Simulation summary

Compound  Space group  System  Method  Result
Ti2TaNi  Ama2  -  HSE06  calculated bandgap energy 0.00 eV
VZrCN  P4mm, No. 99  -  r²SCAN  formation energy per atom -1.09 eV per atom
Co<sub>2</sub>Rh<sub>3</sub>Al<sub>3</sub>  P4/mmm, No. 123  -  PET-OMat-S (machine-learned potential)  G<sub>VRH</sub> 97.00 GPa; Hill-averaged Young's modulus 246.9 GPa; Poisson's ratio ν<sub>H</sub> in the Hill approximation 0.273; aggregate compressional wave velocity V<sub>P</sub> 6.194 km s⁻¹; S-wave velocity of the polycrystalline material 3.462 km s⁻¹; Θ<sub>D</sub> (elastic) 487.7 K
CdZrSi<sub>2</sub>O<sub>7</sub>  C2, No. 5  -  r²SCAN  m<sub>e</sub>* 0.56 m₀
MgY<sub>3</sub>Ga<sub>2</sub>  P4/mmm, No. 123  -  HSE06  calculated bandgap energy 0.00 eV
chromium dibromide  C2/m, No. 12  -  rVV10  magnetic moment per atom 0.00 μ_B/atom
Y2AuMg  Fm-3m  +2% biaxial strain in the (111) plane, other dimensions held  PET-OMat-S (machine-learned potential)  ΔE vs. the undeformed cell 7.944 meV per atom; average in-plane normal stress (+ tensile, − compressive) 2.464 GPa
TaSiP  P4/nmm, No. 129  -  SevenNet-l3i5 (machine-learned potential)  softest optical mode frequency at q = 0 (negative if unstable) 99.28 1/cm